{"formula": "rutile SnO2", "case": "Zn substituting for Sn, net spin 2 μB at charge 0 and 1 μB at charge -1", "xc": "HSE06", "remark": "the same atoms are lower as another defect; such values missed their lab check", "relaxation energy (charge 0, from the geometry of charge -1) [eV]": 0.94, "Huang Rhys factor (charge 0, from the geometry of charge -1)": 29, "effective phonon energy (charge 0, along the 0/-1 configuration coordinate) [meV]": 26, "relaxation energy (charge -1, from the geometry of charge 0) [eV]": 1.30, "Huang Rhys factor (charge -1, from the geometry of charge 0)": 38, "effective phonon energy (charge -1, along the 0/-1 configuration coordinate) [meV]": 30}
{"formula": "bixbyite In2O3", "sg": "Ia-3", "case": "Ca on In's site, on the In site with 6 O neighbours at a mean 2.18 Å, net spin 2 μB at charge +1 and 1 μB at charge 0", "xc": "HISS", "remark": "the same atoms are lower as another defect; from an extrapolated curve; such values missed their lab check", "relaxation energy (charge +1, from the geometry of charge 0) [eV]": 1.14, "Huang Rhys factor (charge +1, from the geometry of charge 0)": 39}
{"formula": "4H-SiC", "sg": "P63mc", "case": "Sc on Si's site next to Sc on Si's site, on the quasi-cubic site of Si and the quasi-cubic site of Si, net spin 1 μB at charge -1 and 0 μB at charge -2", "xc": "HSE06", "remark": "the pair isn't bound at some charges; such values missed their lab check", "relaxation energy (charge -1, from the geometry of charge -2) [eV]": 0.33, "Huang Rhys factor (charge -1, from the geometry of charge -2)": 5.2, "effective phonon energy (charge -1, along the -1/-2 configuration coordinate) [meV]": 55, "relaxation energy (charge -2, from the geometry of charge -1) [eV]": 0.37, "Huang Rhys factor (charge -2, from the geometry of charge -1)": 5.7, "effective phonon energy (charge -2, along the -1/-2 configuration coordinate) [meV]": 58}
{"formula": "wurtzite AlN", "sg": "P63mc", "case": "Mo on Al's site, net spin 3 μB at charge 0 and 4 μB at charge -1, in a metastable form at charge 0", "xc": "DD-r2SCAN", "remark": "such values missed their lab check", "relaxation energy (charge 0, from the geometry of charge -1) [eV]": 0.76, "Huang Rhys factor (charge 0, from the geometry of charge -1)": 14, "effective phonon energy (charge 0, along the 0/-1 configuration coordinate) [meV]": 46, "relaxation energy (charge -1, from the geometry of charge 0) [eV]": 0.76, "Huang Rhys factor (charge -1, from the geometry of charge 0)": 15, "effective phonon energy (charge -1, along the 0/-1 configuration coordinate) [meV]": 42}
{"formula": "zinc-blende GaP", "sg": "F-43m", "case": "Hf on Ga's site, net spin 0 μB at charge +1 and 1 μB at charge 0", "xc": "HISS", "remark": "such values missed their lab check", "relaxation energy (charge +1, from the geometry of charge 0) [eV]": 0.10, "Huang Rhys factor (charge +1, from the geometry of charge 0)": 3.9, "effective phonon energy (charge +1, along the +1/0 configuration coordinate) [meV]": 23, "relaxation energy (charge 0, from the geometry of charge +1) [eV]": 0.10, "Huang Rhys factor (charge 0, from the geometry of charge +1)": 3.8, "effective phonon energy (charge 0, along the +1/0 configuration coordinate) [meV]": 23}
{"formula": "alpha-quartz GeO2", "sg": "#152", "case": "Mg substituting for Ge, net spin 1 μB at charge -1 and 0 μB at charge -2", "xc": "HSE06", "remark": "such values missed their lab check", "relaxation energy (charge -1, from the geometry of charge -2) [eV]": 0.88, "Huang Rhys factor (charge -1, from the geometry of charge -2)": 30, "effective phonon energy (charge -1, along the -1/-2 configuration coordinate) [meV]": 22, "relaxation energy (charge -2, from the geometry of charge -1) [eV]": 1.18, "Huang Rhys factor (charge -2, from the geometry of charge -1)": 41, "effective phonon energy (charge -2, along the -1/-2 configuration coordinate) [meV]": 23}
{"formula": "h-BN", "sg": "P63/mmc", "case": "Be on B's site, net spin 1 μB at charge 0 and 0 μB at charge -1", "xc": "r2SCAN", "remark": "such values missed their lab check", "relaxation energy (charge 0, from the geometry of charge -1) [eV]": 0.16, "Huang Rhys factor (charge 0, from the geometry of charge -1)": 2.2, "effective phonon energy (charge 0, along the 0/-1 configuration coordinate) [meV]": 23, "relaxation energy (charge -1, from the geometry of charge 0) [eV]": 0.17, "Huang Rhys factor (charge -1, from the geometry of charge 0)": 2.7, "effective phonon energy (charge -1, along the 0/-1 configuration coordinate) [meV]": 27}
{"formula": "zinc blende ZnS", "case": "S vacancy, net spin 1 μB at charge +1 and 0 μB at charge 0", "xc": "HISS", "remark": "one charge is never the lowest (negative U); such values missed their lab check", "relaxation energy (charge +1, from the geometry of charge 0) [eV]": 1.45, "relaxation energy (charge 0, from the geometry of charge +1) [eV]": 1.29}
{"formula": "GaN", "case": "Be-F pair (Be_Ga–F_N), net spin 1 μB at charge 0 and 0 μB at charge -1", "xc": "r2SCAN", "remark": "one charge is never the lowest (negative U); such values missed their lab check", "relaxation energy (charge 0, from the geometry of charge -1) [eV]": 1.05, "Huang Rhys factor (charge 0, from the geometry of charge -1)": 43, "effective phonon energy (charge 0, along the 0/-1 configuration coordinate) [meV]": 22, "relaxation energy (charge -1, from the geometry of charge 0) [eV]": 0.86, "Huang Rhys factor (charge -1, from the geometry of charge 0)": 27, "effective phonon energy (charge -1, along the 0/-1 configuration coordinate) [meV]": 28}
{"formula": "monoclinic HfO2", "sg": "#14", "case": "H-O pair (H_i–O_i), net spin 1 μB at charge +2 and 0 μB at charge +1, in a metastable form at charge +1", "xc": "r2SCAN", "remark": "the pair isn't bound at some charges; one charge is only metastable; from an extrapolated curve; such values missed their lab check", "relaxation energy (charge +2, from the geometry of charge +1) [eV]": 1.09}
{"formula": "ZnSe", "case": "Pb substituting for Zn, net spin 0 μB at charge +2 and 1 μB at charge +1", "xc": "r2SCAN", "remark": "such values missed their lab check", "relaxation energy (charge +2, from the geometry of charge +1) [eV]": 0.27, "Huang Rhys factor (charge +2, from the geometry of charge +1)": 14, "effective phonon energy (charge +2, along the +2/+1 configuration coordinate) [meV]": 19, "relaxation energy (charge +1, from the geometry of charge +2) [eV]": 0.34, "Huang Rhys factor (charge +1, from the geometry of charge +2)": 16, "effective phonon energy (charge +1, along the +2/+1 configuration coordinate) [meV]": 20}
{"formula": "Si", "case": "Bi-F pair (Bi_Si–F_i), net spin 0 μB at charge +2 and 1 μB at charge +1", "xc": "DD-r2SCAN", "remark": "one charge is never the lowest (negative U); the pair isn't bound at some charges; such values missed their lab check", "relaxation energy (charge +2, from the geometry of charge +1) [eV]": 0.18, "Huang Rhys factor (charge +2, from the geometry of charge +1)": 7.9, "effective phonon energy (charge +2, along the +2/+1 configuration coordinate) [meV]": 23, "effective phonon energy (charge +1, along the +2/+1 configuration coordinate) [meV]": 14, "emission width at 0 K (hole capture at charge +1) [eV]": 0.16}
{"formula": "α-Al2O3", "sg": "#167", "case": "interstitial Fe atom, net spin 2 μB at charge +4 and 1 μB at charge +3", "xc": "HSE06", "remark": "an unsure charge correction; such values missed their lab check", "relaxation energy (charge +4, from the geometry of charge +3) [eV]": 0.98, "Huang Rhys factor (charge +4, from the geometry of charge +3)": 12, "effective phonon energy (charge +4, along the +4/+3 configuration coordinate) [meV]": 72, "relaxation energy (charge +3, from the geometry of charge +4) [eV]": 1.01, "Huang Rhys factor (charge +3, from the geometry of charge +4)": 12, "effective phonon energy (charge +3, along the +4/+3 configuration coordinate) [meV]": 74}
{"formula": "cubic Y2O3", "sg": "Ia-3", "case": "Ni on Y's site, on the Y site with 6 O neighbours at a mean 2.28 Å, net spin 1 μB at charge -2 and 0 μB at charge -3, in a metastable form at charge -2", "xc": "HSE06", "remark": "it has rearranged away from the named sites; such values missed their lab check", "relaxation energy (charge -2, from the geometry of charge -3) [eV]": 1.15, "Huang Rhys factor (charge -2, from the geometry of charge -3)": 46, "effective phonon energy (charge -2, along the -2/-3 configuration coordinate) [meV]": 20, "relaxation energy (charge -3, from the geometry of charge -2) [eV]": 1.31, "Huang Rhys factor (charge -3, from the geometry of charge -2)": 41, "effective phonon energy (charge -3, along the -2/-3 configuration coordinate) [meV]": 27}
{"formula": "rutile (TiO2)", "case": "Tc substituting for Ti, net spin 2 μB at charge +1 and 3 μB at charge 0", "xc": "r2SCAN", "remark": "depends on the cell's size; such values missed their lab check", "relaxation energy (charge +1, from the geometry of charge 0) [eV]": 0.69, "Huang Rhys factor (charge +1, from the geometry of charge 0)": 17, "effective phonon energy (charge +1, along the +1/0 configuration coordinate) [meV]": 31, "relaxation energy (charge 0, from the geometry of charge +1) [eV]": 0.74, "Huang Rhys factor (charge 0, from the geometry of charge +1)": 18, "effective phonon energy (charge 0, along the +1/0 configuration coordinate) [meV]": 31}
{"formula": "InGaZnO4", "sg": "P2/m", "case": "Si on Ga's site next to Zn on Ga's site, with its cations ordered, net spin 1 μB at charge +1 and 0 μB at charge 0", "xc": "HSE06", "remark": "from an extrapolated curve; such values missed their lab check", "relaxation energy (charge +1, from the geometry of charge 0) [eV]": 0.66, "Huang Rhys factor (charge +1, from the geometry of charge 0)": 20}